Calculations on the reaction Hf(HCOO)* + F* + HCOOH(g) → Hf(HCOO)2* + HF(g) at a top Hf atom (originally bonded to already come out onto the surface, 6.3 Å from its site, and has 6 F) on fluorinated monoclinic HfO2(-111) surface at a F coverage of 18.3 nm⁻² (restructured surface, 1.31 nm² supercell) with ωB97M-V//r2SCAN+rVV10 (remark: not checked against measurements; the surface has many rebuilt forms, and lower ones may exist; the surface is metastable, as it has a lower form) yield a reaction energy of the ligand's uptake of -0.77 eV.
Calculations on the reaction InBr2* + F* + SiBr4(g) → InBr3* + SiFBr3(g) at a top In atom (originally bonded to 3 O and 3 F) on F-covered bixbyite In2O3(111) with 3.4 F atoms per nm² (periodic surface cell, 1.78 nm² in area) with ωB97M-V//r2SCAN+rVV10 (remark: not checked against measurements; a state may be metastable) yield a reaction energy of the ligand's uptake of -0.98 eV.
Calculations on the reaction ZrI2* + F* + SiI4(g) → ZrI3* + SiFI3(g) at a top Zr atom (originally bonded to 6 F) on β-ZrF4(100) (1.54 nm² cell) with RPBE//r2SCAN+rVV10 (remark: not checked against measurements) yield a reaction energy of the ligand's uptake of 1.17 eV.
Calculations on the reaction Al* + NH3(g) → Al(NH3)* at a top Al atom (originally bonded to 3 F and 3 O) on fluorinated (0001)-oriented alpha-phase Al2O3, fluorine areal density 10.2×10¹⁴ cm⁻² (restructured surface, 1.37 nm² supercell) with ωB97M-V//r2SCAN+rVV10 (remark: not checked against measurements; a state may be metastable; the starting site has a lower form; the surface has many rebuilt forms, and lower ones may exist) yield a reaction energy of the ligand's uptake of -2.24 eV.
Calculations on the reaction La* + F* + SiBr4(g) → LaBr* + SiFBr3(g) at a top La atom (originally bonded to 9 F) on (0001) LaF3 surface (periodic surface cell, 1.33 nm² in area) with r2SCAN+rVV10 (remark: not checked against measurements) yield a reaction energy of the ligand's uptake of -0.78 eV.
Calculations on the reaction Al* + F* + HNMe2(g) → Al(NMe2)* + HF(g) at a top Al atom (originally bonded to 4 F and 2 O) on non-crystalline AlOF (restructured surface, 1.39 nm² supercell) with r2SCAN+rVV10 (remark: not checked against measurements; one site of one small amorphous model) yield a reaction energy of the ligand's uptake of 0.79 eV.
Calculations on the reaction Zn(CF3COO)* + F* + CF3COOH(g) → Zn(CF3COO)2* + HF(g) at a top Zn atom (originally bonded to 4 F and 1 O) on fluorinated wurtzite ZnO(10-10), with 11.9 F per nm² (1.34 nm² cell) with ωB97M-V//r2SCAN+rVV10 (remark: not checked against measurements; the surface is metastable, as it has a lower form) yield a reaction energy of the ligand's uptake of -1.04 eV.
With r2SCAN+rVV10, we obtain for the reaction Al* + F* + HI(g) → AlI* + HF(g) at a top Al atom (originally bonded to 5 F) on fivefold-coordinated site on the α-AlF3 (01-12) surface (periodic surface cell, 1.92 nm² in area) (remark: not checked against measurements; a state may be metastable) a reaction energy of the ligand's uptake of 1.05 eV.
With r2SCAN+rVV10, we obtain for the reaction La(py)* + pyridine(g) → La(py)2* (py = pyridine) at a top La atom (originally bonded to 8 Cl) on (10-10) LaCl3 surface (periodic surface cell, 1.96 nm² in area) (remark: not checked against measurements; a state may be metastable) a reaction energy of the ligand's uptake of -0.48 eV.
Calculations on the reaction Hf* + F* + H(Me2amd)(g) → Hf(Me2amd)* + HF(g) (Me2amd = N,N'-dimethylacetamidinate) at the added Hf atom (originally bonded to 6 F) on HfF4(100) with one added HfF4 unit (periodic surface cell, 1.52 nm² in area) with RPBE//r2SCAN+rVV10 (remark: not checked against measurements) yield a reaction energy of the ligand's uptake of 0.23 eV.
With HSE06-D3(BJ)//r2SCAN+rVV10, we obtain for the reaction Ca* + F* + Hhfac(g) → Ca(hfac)* + HF(g) at a top Ca atom (originally bonded to 7 F) on (111) CaF2 surface (periodic surface cell, 1.52 nm² in area) (remark: not checked against measurements) a reaction energy of the ligand's uptake of 0.09 eV.
With RPBE//r2SCAN+rVV10, we obtain for the reaction Sc(Me2amd)2* + F* + H(Me2amd)(g) → Sc(Me2amd)3* + HF(g) (Me2amd = N,N'-dimethylacetamidinate) at a top Sc atom (originally bonded to 5 F) on ScF3(100) at its fivefold site (1.62 nm² cell) (remark: not checked against measurements; a state may be metastable; crowded by its periodic images; includes a rearrangement of the surface) a reaction energy of the ligand's uptake of 2.71 eV.
With rev-vdW-DF2//r2SCAN+rVV10, we obtain for the reaction Ti* + H(Me2amd)(g) → Ti(Me2amd)* + H* (on O) (Me2amd = N,N'-dimethylacetamidinate) at a top Ti atom (originally bonded to 5 O) on clean rutile TiO2(110) surface (periodic surface cell, 1.15 nm² in area) (remark: not checked against measurements; sensitive to the slab's thickness) a reaction energy of the ligand's uptake of -2.00 eV.
Calculations on the reaction Zr* + F* + Hhfac(g) → Zr(hfac)* + HF(g) at a top Zr atom (originally bonded to already come out onto the surface, 6.4 Å from its site, and has 6 F) on fluorinated monoclinic ZrO2(-111) surface at a F coverage of 18.0 nm⁻² (restructured surface, 1.33 nm² supercell) with RPBE//r2SCAN+rVV10 (remark: not checked against measurements; the surface has many rebuilt forms, and lower ones may exist; the surface is metastable, as it has a lower form) yield a reaction energy of the ligand's uptake of 1.23 eV.
Calculations on the reaction Si* + F* + CH4(g) → Si(CH3)* + HF(g) at a top Si atom (originally bonded to 3 O and 1 F) on α-cristobalite SiO2(101) with 4.9 × 10¹⁴ F atoms per cm² (periodic surface cell, 1.63 nm² in area) with HSE06-D3(BJ)//r2SCAN+rVV10 (remark: not checked against measurements) yield a reaction energy of the ligand's uptake of 1.27 eV.
With r2SCAN+rVV10, we obtain for the reaction GaCl* + F* + SiCl4(g) → GaCl2* + SiFCl3(g) at a top Ga atom (originally bonded to 3 F and 2 O) on fluorinated beta-Ga2O3(010), 11.6 F/nm² (periodic surface cell, 1.37 nm² in area) (remark: not checked against measurements; a state may be metastable; the surface is metastable, as it has a lower form) a reaction energy of the ligand's uptake of -0.54 eV.
With HSE06-D3(BJ)//r2SCAN+rVV10, we obtain for the reaction Ga(CH3)2* + F* + Al(CH3)3(g) → Ga(CH3)3* + AlF(CH3)2(g) at a top Ga atom (originally bonded to 3 N and 3 F) on GaN(0001), with three F for every four top Ga atoms (1.40 nm² cell) (remark: not checked against measurements; a state may be metastable; the polar slab has an unscreened field) a reaction energy of the ligand's uptake of -0.38 eV.
Calculations on the reaction Zr* + CO(g) → Zr(CO)* at a top Zr atom (originally bonded to 6 F) on β-ZrF4(100) surface (periodic surface cell, 1.54 nm² in area) with rev-vdW-DF2//r2SCAN+rVV10 (remark: not checked against measurements) yield a reaction energy of the ligand's uptake of -0.35 eV.
Calculations on the reaction Mg* + Cl* + CH4(g) → Mg(CH3)* + HCl(g) at a top Mg atom (originally bonded to 5 Cl) on MgCl2(10-14) (1.56 nm² cell) with ωB97M-V//r2SCAN+rVV10 (remark: not checked against measurements) yield a reaction energy of the ligand's uptake of 2.79 eV.
With rev-vdW-DF2//r2SCAN+rVV10, we obtain for the reaction Hf(NMe2)* + F* + HNMe2(g) → Hf(NMe2)2* + HF(g) at a top Hf atom (originally bonded to 5 F and 1 O) on non-crystalline HfO2 with 6.7 F atoms per square nanometre (periodic surface cell, 1.19 nm² in area) (remark: not checked against measurements; one patch of a glass that a learned potential made; the surface is metastable, as it has a lower form) a reaction energy of the ligand's uptake of 0.73 eV.
Calculations on the reaction Co(PEt3)* + PEt3(g) → Co(PEt3)2* at a top Co atom (originally bonded to 5 Cl) on (10-14) CoCl2 surface (periodic surface cell, 1.49 nm² in area) with RPBE//r2SCAN+rVV10 (remark: not checked against measurements; another spin state is close in energy; crowded by its periodic images) yield a reaction energy of the ligand's uptake of 0.19 eV.
With ωB97M-V//r2SCAN+rVV10, we obtain for the reaction MgCl2* + CO(g) → MgCl2(CO)* at a top Mg atom (originally bonded to 5 O) on bare (100) facet of MgO (periodic surface cell, 1.41 nm² in area) (remark: not checked against measurements; a state may be metastable) a reaction energy of the ligand's uptake of 0.18 eV.
With HSE06-D3(BJ)//r2SCAN+rVV10, we obtain for the reaction SnCl* + F* + SiCl4(g) → SnCl2* + SiFCl3(g) at a top Sn atom (originally bonded to 6 F) on (001) SnF4 surface (periodic surface cell, 1.65 nm² in area) (remark: not checked against measurements; a state may be metastable) a reaction energy of the ligand's uptake of -0.18 eV.
Calculations on the reaction ZnCl* + F* + HCl(g) → ZnCl2* + HF(g) at a top Zn atom (originally bonded to 5 F) on (110) ZnF2 surface (periodic surface cell, 1.65 nm² in area) with RPBE//r2SCAN+rVV10 (remark: not checked against measurements; a state may be metastable) yield a reaction energy of the ligand's uptake of 0.03 eV.